compound	space group	case	functional	remark	result
Au$_{2}$NiSc$_{3}$	P4/mmm, No. 123	point defect $\mathrm{Cu_{Ni}}$, 1 in 4	optPBE-vdW	-	DOS near E$_{F}$ (about ±0.4 eV) 0.843 states/eV per atom
CuCN$_{2}$ (copper(II) cyanamide)	Cmcm, No. 63	two-dimensional crystal, 2 layers	rMS-RPBEl	doubtful	DOS near E$_{F}$ (about ±0.4 eV) 0.201 states/eV per atom
Cl$_{6}$KNa$_{2}$Y	R3, No. 146	point defect $\mathrm{Se_{Cl}}$ (site 1 of 2), 1 in 18	DFT-r2SCAN	-	net spin magnetization integrated over the cell 1 Bohr magnetons; largest atomic spin magnetic moment 0.707 Bohr magnetons
Al$_{4}$As$_{4}$GaP	Cm, No. 8	(010)-oriented surface, 8.0 Å film	DFT (LDA)	doubtful: it includes the strain energy of another functional's geometry	surface energy per unit area 0.91 J/m^2
UAs	Fm-3m	(001) surface, 17.1 Å film	MVS	-	net magnetization 1.39 μB per atom
GaRuV	I4mm, No. 107	-	DFT-HSE06	-	DOS near E$_{F}$ (about ±0.2 eV) 0.313 states/eV per atom; mean Fermi velocity ⟨v$_{F}$⟩ 4.300 10⁵ m/s
In3BiSe	P21/m	(001) surface, 9.6 Å film	DFT-r2SCAN	-	surface energy per unit area 0.40 J/m^2
TaMn4Ru	F-43m	Ag substituting for Ru, 1 in 4	DFT (LDA)	doubtful: the average over energy may be far from the value at the Fermi level itself, and can even change the other way	DOS near E$_{F}$ (about ±0.4 eV) 1.290 states/eV per atom
PtSe$_{3}$TaTe	Cm, No. 8	two-dimensional crystal, 2 layers	DFT (LDA)	-	calculated electronic band gap 0.00 eV
Ge$_{7}$SnTe$_{8}$	Pm, No. 6	-	LAK	-	calculated maximum gap around the Fermi energy 0.411 eV; calculated HOMO-LUMO energy gap ΔE$_{HL}$ 0.411 eV
HgAl2Te2Se2	P1	-	DFT-PBEsol	-	VRH shear modulus G 18.06 GPa; Hill Young's modulus E$_{H}$ 45.73 GPa; max. Γ phonon freq. (computed cell) 358.2 cm⁻¹; Poisson's ratio (Voigt–Reuss–Hill average) 0.266; longitudinal sound velocity v$_{l}$ (polycrystalline) 3.195 km s⁻¹; aggregate shear-wave velocity V$_{S}$ 1.804 km s⁻¹
Ti2Rh	Cmcm	neutral Rh vacancy, 36-atom cell	r2SCAN+SOC	-	DOS near E$_{F}$ (about ±0.4 eV) 0.848 states/eV per atom
N$_{8}$PbY$_{7}$	Fmmm, No. 69	close pair	DFT (LDA)	doubtful: it includes the strain energy of another functional's geometry	pair interaction energy (negative = attractive) -0.094 eV
CoGe	Pnma	(001) surface, 9.1 Å film	HISS	-	workfunction 4.63 eV
L12 FePd3	Pm-3m	Al substituting for Fe, 25% Al	DFT-PBEsol	-	length of lattice vector a 3.831 Å; ⟨d$_{NN}$⟩ (dopant site, 12-fold coordination) 2.716 Å; relative change in volume per atom 0.267 %
Ge$_{11}$Sn	R3, No. 146	point defect $\mathrm{N_{Ge}}$ (site 2 of 7), 1 in 44	DFT-r2SCAN	-	DOS near E$_{F}$ (about ±0.4 eV) 0.089 states/eV per atom